Simulation summary

formula  symmetry  theory  remark  ΔEf [eV atom⁻¹]
Na3Cu3NAs  Pmmm, no. 47  PBE  -  0.3
ReTe2 (rhenium ditelluride)  P-3m1, no. 164  r2SCAN  doubtful: it includes the strain energy of another functional's geometry  0.2
RbYTiO4  I4mm, no. 107  PBEsol  -  -2.9
Ta2Nb2VC5  Imm2, no. 44  PBE  -  -0.6
TiMo2ReTe8  Pmm2, no. 25  LDA  doubtful: it includes the strain energy of another functional's geometry  -0.3
AlGa4PAs4  Cm  rSCAN  doubtful: it includes the strain energy of another functional's geometry  -0.5
AuAgAl4  Cccm, no. 66  PBEsol  -  -0.1
SnWS4  P-6m2, no. 187  PET-OMat-S (machine-learned potential)  doubtful: it includes the strain energy of another functional's geometry  -0.3